Calculated properties

At the HSE06 with spin–orbit coupling level, holes in the valence band of InAgBaSe3 [P21/m] shows a Seebeck coefficient at 300 K (doping 1e+18 per cm³) of 514 μV/K, a Seebeck coefficient at 300 K (doping 1e+19 per cm³) of 319 μV/K, a Seebeck coefficient at 300 K (doping 1e+20 per cm³) of 147 μV/K and a Seebeck coefficient at 300 K (doping 1e+21 per cm³) of 15 μV/K.
At the DFT-r2SCAN level, Sn2RuNiTa2 [I-42d] (at 600 K) shows a lattice thermal conductivity within one 100 nm grain (a) of 4.2 W/(m K), a lattice thermal conductivity within one 100 nm grain (b) of 4.2 W/(m K) and a lattice thermal conductivity within one 100 nm grain (c) of 3.8 W/(m K).